Simulation summary

## WSTe (R3m, #160)
GW (G0W0@PBE) results
calculated band-gap energy: 0.90 eV

## NiSbSe (Pmn21), on the lattice of CuSbSe
HSE06 results
calculated band-gap energy: 0.00 eV

## In3Ga2AlN6 (Pmm2)
PBEsol results
calculated band-gap energy: 0.51 eV

## BaSr₂BPO₃ (P6₃mc, #186)
HSE06 results
calculated band-gap energy: 3.09 eV

## Cs₂Na₂OIBr (I4mm, #107)
r2SCAN results
calculated band-gap energy: 2.03 eV

## CdGaSbSe (R3m, #160), -2% biaxial strain in the (0001) plane
HSE06 results
calculated band-gap energy: 0.86 eV

## B2 AlCo (Pm-3m, #221)
HISS results
remark: doubtful
calculated band-gap energy: 0.00 eV
experiment: band gap = 0 eV (metallic, no gap)

## Y₂Si₃Al₃ (Pmmm, #47), on the lattice of Y2Ga3Al3
HSE06 results
calculated band-gap energy: 0.00 eV

## VNi₅ (F-43m, #216), on the lattice of ZrNi5
r2SCAN+rVV10 results
calculated band-gap energy: 0.00 eV

## BaCaAg₂As₂ (P-3m1, #164), +2% biaxial strain in the (11-20) plane, other dimensions held
revPBE0+SOC results
calculated band-gap energy: 0.87 eV

## Sr2Ag2PAs (P-6m2), at 1 GPa
HSE06 results
calculated band-gap energy: 0.64 eV

## Co4N (Pm-3m), +2% uniaxial strain along [111]
PBEsol+DMFT results
calculated band-gap energy: 0.00 eV